bare Cu(111) surface versus a methylated amorphous SiO2 surface used to model SiOCH, with 2.8 Si-CH3 and 1.4 OH per nm², initial uptake of (2,4-dimethylpentadienyl)(ethylcyclopentadienyl)ruthenium after the inhibitor bis(dimethylamino)dimethylsilane (100 Pa; a layer with a one-molecule gap in each cell wherever it stays, which leaves SiOCH with none), 10 Pa precursor partial pressure; transition-state theory on rev-vdW-DF2//r²SCAN+rVV10 (no better than guessing on published processes) (remark: this method missed its lab check on sticking probabilities; first steps on ideal surfaces, not a film's selectivity; one patch of a glass that a learned potential made; the limits are for a further step that takes 1 s or no time; the slab may have a lower form; this approach missed its lab check on selectivity; uptake on Cu(111) may be too high; uptake on SiOCH may be too low); lower bound on the base-10 logarithm of the uptake rate on Cu(111) relative to SiOCH at 150 °C 4.3; upper bound of log_10(r_Cu(111)/r_SiOCH), r = uptake rate, at 150 °C 5.8